{"formula": "ScCr6Ge6", "sg": "P6/mmm, No. 191", "case": "(10-11)-oriented surface, film thickness 3.8 Å", "xc": "BEEF-vdW", "remark": "doubtful: the cells may be in different spin or electronic states, so their differences needn't come from the stated change", "electron work function [eV]": 4.75}
{"formula": "Mg2AuSn", "sg": "P4/mmm, No. 123", "xc": "r2SCAN", "remark": "doubtful", "DOS near EF (about ±0.2 eV) [states/eV per atom]": 0.298}